Calculated properties

Within ωB97X-D3(BJ), gaseous GeCl3(OtBu)⁺ (doublet, cation of: (tert-butoxy)trichlorogermane) (remark: the ion is at best metastable) is found to have a Ge Hirshfeld charge of 0.52 e, a Hirshfeld charge per Cl atom of -0.02 e, a net Hirshfeld charge on the OtBu ligand of 0.56 e, a Hirshfeld spin population on the Ge atom of 0.01, a lowest Hirshfeld atomic spin density among the Cl atoms of 0.00 and a highest chlorine atomic spin population (Hirshfeld) of 0.01.
gaseous GeS2⁺ (doublet, cation of: germanium disulfide) was studied in ωB97X-D3(BJ), where its Ge Hirshfeld charge equals 0.63 e, its lowest net atomic charge on S from Hirshfeld population analysis equals 0.12 e, its most positive Hirshfeld charge on a single S atom equals 0.25 e, its Hirshfeld spin population on the Ge atom equals -0.08, its lowest Hirshfeld atomic spin density among the S atoms equals 0.29 and its highest sulfur atomic spin population (Hirshfeld) equals 0.79.
Within ωB97X-D3(BJ), gaseous GeH2FCl⁻ (doublet, anion of: chlorofluorogermane) is found to have a Ge Hirshfeld charge of 0.09 e, a Hirshfeld charge per H atom of -0.11 e, a F Hirshfeld charge of -0.38 e, a Cl Hirshfeld charge of -0.49 e, a Hirshfeld spin population on the Ge atom of 0.64 and a per-atom H Hirshfeld spin population of 0.04.
Within ωB97X-D3(BJ), gaseous GeI2 (name: diiodogermylene) is found to have a Ge Hirshfeld charge of 0.26 e and a Hirshfeld charge per I atom of -0.13 e.
gaseous GeF3Br⁺ (doublet, cation of: bromotrifluorogermane) was studied in ωB97X-D3(BJ), where its Ge Hirshfeld charge equals 0.82 e, its Hirshfeld charge per F atom equals -0.13 e, its Br Hirshfeld charge equals 0.56 e, its Hirshfeld spin population on the Ge atom equals 0.02, its per-atom F Hirshfeld spin population equals 0.00 and its Hirshfeld spin population on the Br atom equals 0.97.
Within ωB97X-D3(BJ), gaseous GeCl2(OH2)⁺ (doublet, cation of: aquadichlorogermanium) is found to have a Ge Hirshfeld charge of 0.57 e, a Hirshfeld charge per Cl atom of 0.01 e, a Hirshfeld charge on the aqua ligand of 0.40 e, a Hirshfeld spin population on the Ge atom of 0.59, a per-atom Cl Hirshfeld spin population of 0.18 and a Hirshfeld spin population on the aqua ligand of 0.05.
Within ωB97X-D3(BJ), gaseous GeCl2(OH) (name: dichloro(hydroxo)germanium) is found to have a Ge Hirshfeld charge of 0.42 e, a lowest net atomic charge on Cl from Hirshfeld population analysis of -0.15 e, a most positive Hirshfeld charge on a single Cl atom of -0.13 e, a Hirshfeld charge on the hydroxyl group of -0.14 e, a Hirshfeld spin population on the Ge atom of 0.59 and a per-atom Cl Hirshfeld spin population of 0.14.
Within ωB97X-D3(BJ), gaseous GeI3⁻ (singlet, anion of: triiodogermyl radical) is found to have a Ge Hirshfeld charge of 0.01 e and a Hirshfeld charge per I atom of -0.34 e.
Within ωB97X-D3(BJ), gaseous GeMeF3 (name: trifluoro(methyl)germane) is found to have a Ge Hirshfeld charge of 0.65 e, a Hirshfeld partial charge on the methyl (Me) ligand of 0.03 e and a Hirshfeld charge per F atom of -0.23 e.
Within ωB97X-D3(BJ), gaseous GeMe3(NCO)⁻ (doublet, anion of: (isocyanato)trimethylgermane) (remark: the ion is at best metastable) is found to have a Ge Hirshfeld charge of 0.40 e, a net charge on each methyl ligand from Hirshfeld population analysis of -0.17 e, a Hirshfeld charge on the isocyanato ligand of -0.90 e, a Hirshfeld spin population on the Ge atom of 0.05, a spin population (Hirshfeld) of each Me ligand of 0.02 and a Hirshfeld spin population on the isocyanato ligand of 0.91.
Within ωB97X-D3(BJ), gaseous GeH2I⁻ (singlet, anion of: iodogermyl radical) is found to have a Ge Hirshfeld charge of -0.25 e, a Hirshfeld charge per H atom of -0.15 e and an I Hirshfeld charge of -0.45 e.
gaseous GeHF3⁻ (doublet, anion of: trifluorogermane) was studied in ωB97X-D3(BJ), where its Ge Hirshfeld charge equals 0.20 e, its H Hirshfeld charge equals -0.11 e, its lowest net atomic charge on F from Hirshfeld population analysis equals -0.38 e, its most positive Hirshfeld charge on a single F atom equals -0.33 e, its Hirshfeld spin population on the Ge atom equals 0.65 and its Hirshfeld spin population on the H atom equals 0.07.
Within ωB97X-D3(BJ), gaseous Ge(OMe)2⁻ (doublet, anion of: dimethoxogermanium) is found to have a Ge Hirshfeld charge of -0.17 e, a partial charge on each coordinated methoxy group in the Hirshfeld scheme of -0.41 e, a Hirshfeld spin population on the Ge atom of 0.83 and a Hirshfeld spin on each OCH3 ligand of 0.09.
Within ωB97X-D3(BJ), gaseous GeCl4(NH3)⁺ (doublet, in loosely held pieces, cation of: amminetetrachlorogermanium) (remark: DFT may falsely share the charge between the ion's pieces) is found to have a Ge Hirshfeld charge of 0.46 e, a lowest net atomic charge on Cl from Hirshfeld population analysis of -0.05 e, a most positive Hirshfeld charge on a single Cl atom of 0.04 e, a Hirshfeld spin population on the Ge atom of 0.01, a lowest Hirshfeld atomic spin density among the Cl atoms of 0.00 and a highest chlorine atomic spin population (Hirshfeld) of 0.32.
gaseous Ge(NHMe)(NEtMe)⁺ (doublet, cation of: (ethylmethylamido)(methylamido)germanium) was studied in ωB97X-D3(BJ), where its Ge Hirshfeld charge equals 0.44 e, its Hirshfeld charge on the methylamido ligand equals 0.07 e, its q<sub>Hirshfeld</sub>(NEtMe) equals 0.49 e, its Hirshfeld spin population on the Ge atom equals 0.05, its Hirshfeld spin population on the methylamido ligand equals 0.03 and its spin population on the NMeEt fragment from Hirshfeld analysis equals 0.91.
gaseous GeClI3⁻ (doublet, anion of: chlorotriiodogermane) was studied in ωB97X-D3(BJ), where its Ge Hirshfeld charge equals 0.15 e, its Cl Hirshfeld charge equals -0.26 e, its lowest net atomic charge on I from Hirshfeld population analysis equals -0.30 e, its most positive Hirshfeld charge on a single I atom equals -0.29 e, its Hirshfeld spin population on the Ge atom equals 0.21 and its Hirshfeld spin population on the Cl atom equals 0.05.